Q: What does PBEsol ΔSCF on r2SCAN geometries give for an added Al atom (bonded to 3 O at 1.83 to 1.92 Å and 1 Ti at 2.88 Å; 2.8 Å into the orthorhombic Hf0.5Zr0.5O2 from the electrode's outer plane that the polarization points towards) at Al on Zr's site (2.8 Å into the orthorhombic Hf0.5Zr0.5O2 from the electrode's outer plane that the polarization points towards) in a stack of orthorhombic Hf0.5Zr0.5O2 capacitor with TiN(111) electrodes (remark: atoms' shifts narrowly missed their lab check; one small model of the interface; the stack's own moments are left out; a final state screened by an electron from the metal, up to 1 eV under the poorly screened one; the oxide's binding energies are probably too high)?
A: The Fermi-level-referenced Al 2p binding energy (calibrated with one measured line) is 74.56 eV.

Task: estimate the r2SCAN+rVV10//rev-vdW-DF2 result for the ALD surface step H2* + F* → HF* + H* on Rh(111) with 11.9 nm⁻² of preadsorbed F (1.01 nm² cell) (remark: the same calculation in rev-vdW-DF2 missed its lab check on clean surfaces' barriers; the slab's lower magnetic state isn't used; it binds differently on the clean surface).
Answer: transition-state destabilisation relative to the clean surface, both energies referenced to the gas (positive = less stable) 1.55 eV

Task: estimate the rev-vdW-DF2 result for the band of the Hf-O stretch of OH bonded to two Hf (mixed with the antisymmetric W-F stretch of F bonded to Hf and W; antisymmetric Hf-O stretch of O bonded to three Hf and W; the lower in wavenumber of 2 such; one mode per cell) at the reacting site after the step O-H* + WF6 → O-WF5* + HF on (-111) facet of monoclinic HfO2 hydroxylated to 2.3 terminal and 2.3 bridging OH sites per nm² (1.3 nm² cell) (remark: not checked against measurements; other bonds also changed, which the equation doesn't show; the product may have lower forms; less sure, as it couples to atoms that were held).
Answer: per-cell infrared absorption intensity for light polarized normal to the surface 0.1 km/mol

Task: estimate the r2SCAN+rVV10 result for free-standing α-Al2O3 in the corundum structure (R-3c, (0001) slab, thickness = 7 cation layers) (indexed on a 4.8 × 4.8 × 13.0 Å cell, 2×2 cell, bare, doped with 1 La for Al per 78 Å² cell, dopants in the second cation layer) (remark: not checked against measurements; the k-mesh can miss a band edge).
Answer: ionisation potential of the dopant-side surface 4.71 eV, IP (far surface) 5.75 eV, electron affinity (E_vac − E_C), near-dopant face 0.77 eV, electron affinity of the far surface 1.81 eV and theoretical E_gap (counting any surface states) 3.94 eV

Q: What does B3LYP-D4/C-PCM with 12 explicit outer waters give for aqueous [MoO(H3SiO4)(OH)2(H2O)2] (octahedral, doublet, ligand bound by 1 O, protonated at O ×3; ligand, in any protonation state: silicate)?
A: The Mo–O(ligand) distance (mean) is 1.988 angstrom, the d_avg(Mo=O) is 1.684 angstrom, the mean Mo–O(hydroxido) bond length is 1.965 angstrom, the average molybdenum–water bond length is 2.362 angstrom, the total number of HBs donated to the outer solvating waters is 7 and the number of H-bonds accepted from outer-shell waters is 6.

Q: What does RPBE//rev-vdW-DF2 give for the reaction CH2C* → CHC* + H* on Ir(111) precovered with 3.9 N per nm² (1.03 nm² cell) (remark: not checked against measurements)?
A: The ΔE_rxn (species adsorbed separately) is 0.98 eV.

Task: estimate the harmonic transition-state theory on r2SCAN+rVV10//rev-vdW-DF2 result for the reaction Ru(Me-amd)2(CO)2* + O* → Ru(CH3NC(CH3)NCH2)(Me-amd)(CO)2* + OH* on Ru(0001) (Me-amd: N,N'-dimethylacetamidinate) (remark: the same calculation in rev-vdW-DF2 missed its lab check on barriers; the barrier may be far too high, as the path may not begin at the reactant's lowest pose).
Answer: log10 of the forward rate constant in s⁻¹ at 200 °C, per site at unit coverages -0.9, log10 of the forward rate constant in s⁻¹ at 300 °C, per site at unit coverages 1.5, log10 of the forward rate constant in s⁻¹ at 400 °C, per site at unit coverages 3.2 and log10 k_b (s⁻¹ per site, unit coverages) at 300 °C 3.9

Task: estimate the GGA-PBEsol result for the band of the O-H stretch of hydrogen-bonded OH bonded to Si (the higher in wavenumber of 2 such; one mode per cell) at the reacting site after the step O-Hf(C5H5)(NMe2)2* → O-HfH(C5H5)(NMe2)* + MeN=CH2 (earlier: HfCp(NMe2)3 binds at O-H and loses NMe2 as HNMe2) on α-cristobalite SiO2(101) with 4.9 single silanols per nm² (1.6 nm² cell) (remark: not checked against measurements; the product may have lower forms; rough, from few k-points).
Answer: sum of the two in-plane components of the infrared intensity per cell 920 km/mol

Task: estimate the r2SCAN ΔSCF on r2SCAN+rVV10 geometries result for a surface Ga atom (bonded to 5 O; 1.8 Å below the adsorbate-free surface's top heavy atom) beside reacted SiH2Cl2 (split into SiH2 (on O) and 2 × Cl (on Ga)) on bare β-Ga2O3(010) (coverage 0.73 per nm²) (remark: its lab check passed, but had no case like this; the surface is metastable, as it has a lower form; other products may be lower).
Answer: Ga 2p3/2 CLS relative to the substrate component 0.72 eV, ΔBE_initial(Ga 2p3/2) vs. substrate peak 0.72 eV and Ga 2p3/2 core-level shift from the substrate line (final-state part only) 0.00 eV

Task: estimate the result of a mean-field microkinetic model on RPBE//rev-vdW-DF2 (worse than guessing on published processes) for thermal ALD of TiSi2 on Si-terminated C49-TiSi2(021) (axes a < c < b) from Ti(N(CH3)2)3Cp, then SiH2Cl2 (doses: 10 Pa for 2 s then 100 Pa for 10 s, with 5 s purges) (remark: this model missed its lab check; the model has no sink for the precursor's carbon, so any that stays limits growth; some by-products' volatility is assumed; no growth of TiSi2; that may be false, as this functional puts deposition too far uphill).
Answer: net number of Si atoms deposited per unit area per cycle at 100 °C 0.00 atoms/nm², net number of Ti atoms deposited per unit area per cycle at 100 °C 0.00 atoms/nm², net number of Si atoms deposited per unit area per cycle at 200 °C 0.00 atoms/nm², net number of Ti atoms deposited per unit area per cycle at 200 °C 0.00 atoms/nm², net number of Si atoms deposited per unit area per cycle at 300 °C 0.00 atoms/nm² and net number of Ti atoms deposited per unit area per cycle at 300 °C 0.00 atoms/nm²

Task: estimate the r2SCAN+rVV10 result for the Ru/o-Hf0.5Zr0.5O2/Ru stack in short circuit ((111)-oriented Pca2_1 film, (0001)-oriented metal) (6 cation planes thick, ordered alloy, hcp Ru strained to fit the film, abrupt single-domain model, polarization counted from cubic fluorite, with Nb in place of the metal of the electrode's first plane at its top interface) (remark: not checked against measurements).
Answer: difference in average electron barrier height of the two interfaces (polarization up minus down) 0.00 eV, energy difference between the two polarisation directions (upward minus downward) 0.22 J m⁻² and voltage on the top electrode that equalizes the depths of the two ferroelectric wells, to first order -0.31 V

Q: What does RPBE give for Ni/Cu(111) (single adatom, 3% biaxial tensile strain) (remark: the same calculation in r2SCAN+rVV10 missed its lab check on metal adatoms)?
A: The adatom adsorption energy, E_ads = E(slab+atom) − E(slab) − E(atom) is -2.533 eV.

Task: estimate the GGA-PBEsol result for the asymmetric 12.7° tilt grain boundary about [110], (-6 6 7)/(-7 7 5) in CsCl-type NiAl (remark: not checked against measurements).
Answer: specific grain boundary energy 1.09 J m⁻²

Task: estimate the RPBE ΔSCF on r2SCAN+rVV10 geometries result for an N atom (bonded to 2 C and Ti; one of 2 alike) of intact adsorbed Ti(NMe2)4 on uncovered (111) face of aluminum (coverage 0.91 per nm²) (remark: its lab check passed, but had no case like this; partly dissociated, with a bond stretched by over 18%; the hole is probably overscreened in this small cell).
Answer: N 1s core-level binding energy relative to E_F (calibrated against one experimental peak) 398.35 eV

Q: What does r²SCAN give for an O atom (bonded to 1 Ga and 3 Zn; 3.93 Å from the defect) at interstitial H (charge -1; as a hydroxyl; nearest metals Zn at 2.3 Å, Zn at 2.3 Å, Zn at 2.4 Å, Zn at 2.4 Å and Zn at 2.5 Å) in amorphous Ga-Zn-O with Ga:Zn = 1:5 (remark: such values missed their lab check; a learned potential made the glass; it may ionize in a larger cell; metals trap two of the electrons, and in HSE06 such forms are almost never as stable as charge +1; includes a lasting rearrangement of the glass)?
A: The ¹⁷O C_Q is -2.59 MHz and the η (EFG) is 0.77.

Task: estimate the r2SCAN+rVV10 result for zinc blende ZnS with Cd on 50% of the cation sites (stress-free, one quasi-random Zn24Cd24S48 cell).
Answer: volume per cation 44.01 Å³

Q: What does r²SCAN give for vacancy-assisted Ti migration in Ni2Al3 intermetallic [P-3m1] (on Ni's site, paired with a vacancy of Ni)?
A: The titanium Bader net charge in the minimum-energy state is 1.06 e, the magnetic moment of Ti in the lowest-energy state is 0 μ_B, the ground-state relaxation volume is 4.9 Å³, the shortest Ti–Al interatomic distance in the most stable configuration is 2.58 angstrom and the shortest Ti–Ni interatomic distance in the most stable configuration is 2.78 angstrom.

Task: estimate the DFT-LDA result for 6-layer AbACaCAbABcBAbABcB WS2 (sites lettered from the bottom, anions in capitals) (remark: not checked against measurements).
Answer: VB edge position relative to E_vac on the upper side -5.316 eV and E_C − E_vac,top -4.407 eV

Q: What does r²SCAN give for a Ga atom (bonded to 4 O; 3.78 Å from the defect) at an O vacancy holding one H (charge +1; as H on metal; the missing O was bonded to 2 Ga and 1 Zn; nearest metals Ga at 1.8 Å, Zn at 2.1 Å, Ga at 2.8 Å, Zn at 2.9 Å and Ga at 3.2 Å) in amorphous Ga-Zn-O with Ga:Zn = 1:1 (remark: such values missed their lab check; a learned potential made the glass)?
A: The C_Q(⁷¹Ga) is -6.1 MHz and the η (EFG) is 0.61.

Task: estimate the HSE result for the Al-Ta pair (AlHf–TaHf) in ordered Hf0.5Zr0.5O2 [Pc] (polar orthorhombic phase, Hf and Zr in alternate (001) planes, charge -1, spin 1/2, about C1 symmetry, nucleus: Hf with 7 O at 2.04 to 2.26 Å, 3.78 Å from the atom with the most spin) (remark: hardly checked against measurements for such a metal; the isotropic part lacks core polarization).
Answer: smallest-magnitude principal value of the ¹⁷⁷Hf hyperfine tensor 1.89 MHz, ¹⁷⁷Hf A-tensor eigenvalue of intermediate magnitude 2.07 MHz and ¹⁷⁷Hf principal hyperfine coupling constant (largest in magnitude) 3.13 MHz

Q: What does PBE0-D3(BJ)//ωB97X-D3(BJ) give for gaseous Hf(NMe2)3(O2CH) (name: tris(dimethylamido)(formato)hafnium) (remark: not checked against measurements; the ion is at best metastable)?
A: The adiabatic electron affinity is -0.10 eV and the vertical electron detachment energy of the anion is 1.58 eV.

Task: estimate the r²SCAN result for Mn on Ga's site next to Sn on Ga's site in wurtzite GaN [P63mc] (net spin 3 μB at charge +2 and 4 μB at charge +1) (remark: the pair isn't bound at some charges; from an extrapolated curve; such barriers missed their lab check, and real ones can be far lower).
Answer: classical barrier for electron capture at charge state +2 (configuration-coordinate diagram) 0.72 eV

Task: estimate the HISS result for an O vacancy in the interfacial region of orthorhombic HfO2(100) on amorphous SiO2 (5.7 Å into the amorphous SiO2 from interface 1, at a site bonded to 2 Si) (remark: one site in one model; shallow levels aren't counted; includes a wider rearrangement of the stack).
Answer: favoured charge state with the Fermi level at the valence band edge of orthorhombic HfO2 2 e and stable charge state with the Fermi level at the CBM of orthorhombic HfO2 -2 e

Q: What does r2SCAN+rVV10//rev-vdW-DF2 give for SiH3SiH2 adsorbed on Ni/Si-terminated NiSi(111) precovered with 1.9 (EtCp) per nm² (1.54 nm² cell) (remark: the same calculation in rev-vdW-DF2 missed its lab check on clean surfaces)?
A: The formation energy relative to SiH4(g) and H2(g) is -1.07 eV.

Q: What does HSE give for Al on Ge's site next to interstitial H in diamond-cubic Ge [Fd-3m] (in its lowest form at each charge) (remark: it may have changed its form)?
A: The ΔE_f at -2% biaxial strain in the (001) plane, lowest-energy defect orientation, q = 0 is 124 meV.

Task: estimate the r2SCAN+rVV10 result for InMe3 adsorbed on amorphous Ta2O5 with 4.7 OH per nm² (coverage 0.79 per nm², intact) (remark: not checked against measurements; partly dissociated, with a bond stretched by over 18%; distant slab atoms move, so it may depend on the cell's size; one small patch, and a learned potential made the glass; the surface is metastable, as it has a lower form).
Answer: electronic adsorption energy ΔE_ads, exothermic negative -1.32 eV

Task: estimate the ωB97X-D3(BJ) result for the gas-phase ligand exchange CoCl2 + AlI3 → CoClI + AlClI2.
Answer: Co-I distance (new bond, first product) 2.40 angstrom, BO_Mayer(Co–I) of the new bond in product 1 1.27 and charge on Co in the first product from Hirshfeld population analysis 0.38 e

Task: estimate the r2SCAN ΔSCF on r2SCAN+rVV10 geometries result for a C atom (in C5H7O2; bonded to H and 2 C) of reacted acetylacetone (enol) (split into C5H7O2 (on Al) and H (on O)) on pristine am-Al2O3 surface (coverage 0.90 per nm²) (remark: one small patch, and a learned potential made the glass; other products may be lower).
Answer: C 1s binding energy (referenced to the vacuum level of the adsorbate-free surface, calibrated to one measured line) 290.55 eV

Task: estimate the DD-r2SCAN result for the Se-Te pair (SeSi–TeSi) in diamond cubic Si (in its lowest form at each charge).
Answer: P_min (q = 0), lowest principal value of the elastic dipole tensor P_ij (P > 0 for expansion) 8.8 eV, median of the three elastic dipole tensor eigenvalues for the defect with charge 0 (positive when the crystal tends to expand) 8.8 eV and largest principal value of the elastic dipole tensor in charge state 0 (positive for lattice expansion) 11.5 eV

Q: What does ωB97M-V//ωB97X-D3(BJ) give for the homogeneous gas reaction SiH2I2 + GeH3 → SiH2I + GeH3I (abstraction route)?
A: The heat of reaction ΔH at 298 K is 23.9 kJ mol⁻¹, the Gibbs free energy change for the reaction at 100 °C and 1 bar is 19.8 kJ mol⁻¹, the Gibbs free energy change for the reaction at 200 °C and 1 bar is 18.4 kJ mol⁻¹, the Gibbs free energy change for the reaction at 300 °C and 1 bar is 17.0 kJ mol⁻¹ and the Gibbs free energy change for the reaction at 400 °C and 1 bar is 15.6 kJ mol⁻¹.

Task: estimate the ωB97M-V//ωB97X-D3(BJ) result for the gas-phase ligand exchange TaH3Cp2 + Al(CH3)3 → TaH3(CH3)Cp + Al(CH3)2Cp (remark: not checked against measurements; the saddle lies below the separated products).
Answer: activation enthalpy ΔH‡ at 298 K for the singlet pathway from isolated reactants 154.6 kJ mol⁻¹

Q: What does DD-RSH-CAM give for a substitutional W impurity at the Ge site (WGe) in ordered GeSe0.25S0.75 [P-1] (an ordered alloy, on the 2i site with 3 S neighbours at a mean 2.44 Å)?
A: The ZPL energy for hole capture by the 0 charge state is 0.80 eV, the lattice relaxation energy for hole capture by the 0 charge state is 0.31 eV, the mean phonon energy ħω for hole capture at q = 0 is 25 meV, the lower bound on the Huang–Rhys factor S for hole capture in charge state 0 is 12.3, the classical activation barrier to radiationless hole capture at a centre of charge 0 is 0.19 eV and the peak photon energy emitted if hole capture by the 0 charge state is radiative is 0.49 eV.